Computed values

| formula | symmetry | system | theory | remark | result |
|---|---|---|---|---|---|
| Hf2Nb2Zn | I4/mmm, no. 139 | - | HSE06 | - | electronic DOS in a window of about ±0.4 eV centered on the Fermi energy 0.789 states/eV per atom; maximum zone-centre vibrational frequency of the computational cell 214.4 1/cm |
| Sc3Ru2Ni | P4/mmm, no. 123 | - | PBEsol | - | electronic DOS in a window of about ±0.4 eV centered on the Fermi energy 0.548 states/eV per atom |
| Sn2PbGeSe8 | P2/m | +3% shear strain between [100] and [010] | r2SCAN+rVV10 | - | electronic DOS in a window of about ±0.4 eV centered on the Fermi energy 0.483 states/eV per atom |
| Nb3VW2 | P3m1, no. 156 | - | r2SCAN | - | electronic DOS in a window of about ±0.4 eV centered on the Fermi energy 0.994 states/eV per atom; maximum zone-centre vibrational frequency of the computational cell 262.9 1/cm; mixing enthalpy with respect to P-3m1 V2W and P-3m1 Nb2W 29.50 meV atom⁻¹ |
| Fe2CoSi | C2/m | - | r2SCAN | - | electronic DOS in a window of about ±0.4 eV centered on the Fermi energy 0.741 states/eV per atom; spin polarisation of the electronic states near the Fermi level -37.23 %; maximum zone-centre vibrational frequency of the computational cell 369.4 1/cm; highest spin moment of any atom 2.641 Bohr magnetons |
| NiPdO2 | I4122 | - | LDA | - | electronic DOS in a window of about ±0.4 eV centered on the Fermi energy 0.478 states/eV per atom |
| La3YAl8 | P3m1, no. 156 | - | r2SCAN | - | electronic DOS in a window of about ±0.4 eV centered on the Fermi energy 0.560 states/eV per atom |
| Ti3Mo3C4N2 | P4mm | on the lattice of Ti3Ta3C4N2 | r2SCAN+SOC | - | electronic DOS in a window of about ±0.4 eV centered on the Fermi energy 0.490 states/eV per atom |
| PdPtAg2 | F222 | - | LDA | - | electronic DOS in a window of about ±0.4 eV centered on the Fermi energy 0.822 states/eV per atom |
| Eu3Zn2Ga | P4/mmm | - | PBEsol | - | electronic DOS in a window of about ±0.4 eV centered on the Fermi energy 2.796 states/eV per atom; spin polarisation of the electronic states near the Fermi level 79.43 %; maximum zone-centre vibrational frequency of the computational cell 130.3 1/cm; highest spin moment of any atom 6.806 Bohr magnetons |
| TaPdRhAl | I4/mmm, no. 139 | - | r2SCAN | - | electronic DOS in a window of about ±0.4 eV centered on the Fermi energy 0.406 states/eV per atom; maximum zone-centre vibrational frequency of the computational cell 354.7 1/cm; mixing enthalpy with respect to P4/mmm TaRh2Al and P4/mmm TaPd2Al -8.199 meV atom⁻¹ |
| Ti2S3 | Immm, no. 71 | - | AM05+U | doubtful: the cells may be in different spin or electronic states, so their differences needn't come from the stated change | electronic DOS in a window of about ±0.4 eV centered on the Fermi energy 0.527 states/eV per atom |